compound	case	theory	remark	thermochemical threshold energy at 0 K [eV]
dissociation of an isolated SnHF2 molecule into SnF2 and H⁻ upon capture of a free electron	-	B2GP-PLYP-D3(BJ)//ωB97X-D3(BJ)	not checked against measurements	0.17
gas-phase DEA channel FSO3H + e⁻ → SO2F⁻ + OH	parent molecule: fluorosulfonic acid	B2GP-PLYP-D3(BJ)//ωB97X-D3(BJ)	not checked against measurements	-0.04
gas-phase dissociative ionization e⁻ + Ru(OMe)2 → Ru(OMe) + OCH3⁺ (rearranged) + 2 e⁻	-	PBE0-D3(BJ)//ωB97X-D3(BJ)	not checked against measurements	10.74
the gas-phase dissociative ionization e⁻ + Zr(SiCl3)Cl3 → ZrCl3 + SiCl3⁺ + 2 e⁻	-	B2GP-PLYP-D3(BJ)//ωB97X-D3(BJ)	not checked against measurements	10.41
the gas-phase dissociative ionization e⁻ + MnI → Mn + I⁺ + 2 e⁻	-	B2GP-PLYP-D3(BJ)//ωB97X-D3(BJ)	not checked against measurements; includes a large, rough spin-orbit shift	12.45
dissociative attachment of a free electron to SiF2Cl2 (gas phase, products SiF2Cl⁻ and Cl)	-	r2SCAN-D4//ωB97X-D3(BJ)	not checked against measurements	2.41
MoF4⁺ formation from gas-phase MoHF4 (e⁻ + MoHF4 → MoF4⁺ + H + 2e⁻)	-	r2SCAN-D4//ωB97X-D3(BJ)	not checked against measurements	11.13
gas-phase dissociative ionization e⁻ + Te(OH)(OEt) → Te(OH)⁺ + OEt + 2 e⁻	-	ωB97M-V//ωB97X-D3(BJ)	not checked against measurements; a structure keeps a stray imaginary mode	10.89